Calculated properties

When C11H7ClFN3O (space group P-1, no. 2) is calculated with r2SCAN+rVV10 shifted to the HSE06 gap, the direct-transition absorption onset at α = 1 × 10⁴ cm⁻¹ is 4.25 eV, the theoretical absorption onset energy minus bandgap is 0.10 eV, the direct-transition absorption onset at α = 10 × 10⁴ cm⁻¹ is 4.58 eV, the 589 nm absorption coefficient due to k-conserving transitions is 0.00 per μm and the ideal solar conversion efficiency of a 0.5 micron thick PV cell without phonon-assisted absorption is 0.0 %. When KNaSrCl4 (space group Imma) is calculated with r2SCAN+rVV10 shifted to the HSE06 gap, the direct-transition absorption onset at α = 1 × 10⁴ cm⁻¹ is 6.30 eV, the theoretical absorption onset energy minus bandgap is 0.15 eV, the direct-transition absorption onset at α = 10 × 10⁴ cm⁻¹ is 7.60 eV, the 589 nm absorption coefficient due to k-conserving transitions is 0.00 per μm and the ideal solar conversion efficiency of a 0.5 micron thick PV cell without phonon-assisted absorption is 0.0 %. We ran r2SCAN+rVV10 shifted to the HSE06 gap on C4H10N2O2 (space group Pnma) and found that its direct-transition absorption onset at α = 1 × 10⁴ cm⁻¹ is 6.42 eV, its theoretical absorption onset energy minus bandgap is 0.30 eV, its direct-transition absorption onset at α = 10 × 10⁴ cm⁻¹ is 6.78 eV, its 589 nm absorption coefficient due to k-conserving transitions is 0.00 per μm and its ideal solar conversion efficiency of a 0.5 micron thick PV cell without phonon-assisted absorption is 0.0 %. When Li4AlNbO6 (space group C2, no. 5) is calculated with r2SCAN shifted to the HSE06 gap, the direct-transition absorption onset at α = 1 × 10⁴ cm⁻¹ is 5.44 eV, the theoretical absorption onset energy minus bandgap is 0.09 eV, the direct-transition absorption onset at α = 10 × 10⁴ cm⁻¹ is 5.64 eV, the 589 nm absorption coefficient due to k-conserving transitions is 0.00 per μm and the ideal solar conversion efficiency of a 0.5 micron thick PV cell without phonon-assisted absorption is 0.0 %. When Dy5(BO3)2F9 (space group C2/c, no. 15) is calculated with r2SCAN shifted to the HSE06 gap (remark: 4f levels left out), the direct-transition absorption onset at α = 1 × 10⁴ cm⁻¹ is 8.33 eV, the theoretical absorption onset energy minus bandgap is 0.34 eV, the direct-transition absorption onset at α = 10 × 10⁴ cm⁻¹ is 8.75 eV, the 589 nm absorption coefficient due to k-conserving transitions is 0.00 per μm and the ideal solar conversion efficiency of a 0.5 micron thick PV cell without phonon-assisted absorption is 0.0 %. When C6H8N2O3S (space group P21/c, no. 14) is calculated with r2SCAN+rVV10 shifted to the HSE06 gap, the direct-transition absorption onset at α = 1 × 10⁴ cm⁻¹ is 4.43 eV, the theoretical absorption onset energy minus bandgap is 0.02 eV, the direct-transition absorption onset at α = 10 × 10⁴ cm⁻¹ is 4.70 eV, the 589 nm absorption coefficient due to k-conserving transitions is 0.00 per μm and the ideal solar conversion efficiency of a 0.5 micron thick PV cell without phonon-assisted absorption is 0.0 %. We ran r2SCAN+U shifted to the HSE06 gap on RbCdVF6 (space group Imma, no. 74) and found that its direct-transition absorption onset at α = 1 × 10⁴ cm⁻¹ is 4.65 eV, its theoretical absorption onset energy minus bandgap is 1.03 eV, its direct-transition absorption onset at α = 10 × 10⁴ cm⁻¹ is 7.35 eV, its 589 nm absorption coefficient due to k-conserving transitions is 0.00 per μm and its ideal solar conversion efficiency of a 0.5 micron thick PV cell without phonon-assisted absorption is 0.0 %. When C14H10CoN6O4 (space group Cc, no. 9) is calculated with r2SCAN+rVV10 shifted to the HSE06 gap, the direct-transition absorption onset at α = 1 × 10⁴ cm⁻¹ is 4.10 eV, the theoretical absorption onset energy minus bandgap is 0.01 eV, the direct-transition absorption onset at α = 10 × 10⁴ cm⁻¹ is 5.48 eV, the 589 nm absorption coefficient due to k-conserving transitions is 0.00 per μm and the ideal solar conversion efficiency of a 0.5 micron thick PV cell without phonon-assisted absorption is 0.0 %. When Na4Mn2O5 (space group Fddd, no. 70) is calculated with r2SCAN+U shifted to the HSE06 gap, the direct-transition absorption onset at α = 1 × 10⁴ cm⁻¹ is 4.13 eV, the theoretical absorption onset energy minus bandgap is 0.55 eV, the direct-transition absorption onset at α = 10 × 10⁴ cm⁻¹ is 4.20 eV, the 589 nm absorption coefficient due to k-conserving transitions is 0.00 per μm and the ideal solar conversion efficiency of a 0.5 micron thick PV cell without phonon-assisted absorption is 0.3 %. We ran r2SCAN+rVV10 shifted to the HSE06 gap on KEuI3 (space group Cmcm, no. 63) and found that its direct-transition absorption onset at α = 1 × 10⁴ cm⁻¹ is 3.18 eV, its theoretical absorption onset energy minus bandgap is 0.07 eV, its direct-transition absorption onset at α = 10 × 10⁴ cm⁻¹ is 4.03 eV, its 589 nm absorption coefficient due to k-conserving transitions is 0.00 per μm and its ideal solar conversion efficiency of a 0.5 micron thick PV cell without phonon-assisted absorption is 2.8 %. We ran r2SCAN+U shifted to the HSE06 gap on ZnCoAs2O7 (space group P21/c, no. 14) and found that its direct-transition absorption onset at α = 1 × 10⁴ cm⁻¹ is 4.29 eV, its theoretical absorption onset energy minus bandgap is 0.78 eV, its direct-transition absorption onset at α = 10 × 10⁴ cm⁻¹ is 5.42 eV, its 589 nm absorption coefficient due to k-conserving transitions is 0.00 per μm and its ideal solar conversion efficiency of a 0.5 micron thick PV cell without phonon-assisted absorption is 0.2 %. When GaGeO3 (space group P-31m, no. 162) is calculated with r2SCAN shifted to the HSE06 gap, the direct-transition absorption onset at α = 1 × 10⁴ cm⁻¹ is 4.07 eV, the theoretical absorption onset energy minus bandgap is 0.14 eV, the direct-transition absorption onset at α = 10 × 10⁴ cm⁻¹ is 5.25 eV, the 589 nm absorption coefficient due to k-conserving transitions is 0.00 per μm and the ideal solar conversion efficiency of a 0.5 micron thick PV cell without phonon-assisted absorption is 0.0 %.